Computed values

Task: estimate the RPBE//rev-vdW-DF2 result for the reaction Ru(Me-amd)2(CO)2* → Ru(Me-amd)2(CO)* + CO* on Ru(0001) precovered with 10.1 H per nm² (1.59 nm² cell, Me-amd: N,N'-dimethylacetamidinate) (remark: the search may have missed a lower arrangement of the layer; any barrier to entering the layer is left out).
Answer: transition-state energy referenced to the vapor-phase reactant 0.74 eV

Q: What does RPBE//rev-vdW-DF2 give for the reaction HCOOH* → CHOH* + O* on Mo(110) precovered with 1.7 PhEt per nm² (1.75 nm² cell, PhEt: ethylbenzene) (remark: the search may have missed a lower arrangement of the layer; any barrier to entering the layer is left out)?
A: The transition-state energy referenced to the vapor-phase reactant is 0.02 eV.